Simulation summary

At the r2SCAN meta-GGA level, AgCu<sub>2</sub>Pd<sub>2</sub>Y (Imm2) shows an Y 4d partial density of states at the Fermi level per eV per Y atom of 0.40, a Pd 4d partial density of states at the Fermi level per eV per Pd atom of 0.12, a Cu 3d partial density of states at the Fermi level per eV per Cu atom of 0.073 and an Ag 4d partial density of states at the Fermi level per eV per Ag atom of 0.022.
At the r2SCAN meta-GGA level, AgPt<sub>3</sub> (Cmmm) shows a Pt 5d partial density of states at the Fermi level per eV per Pt atom of 0.96 and an Ag 4d partial density of states at the Fermi level per eV per Ag atom of 0.068.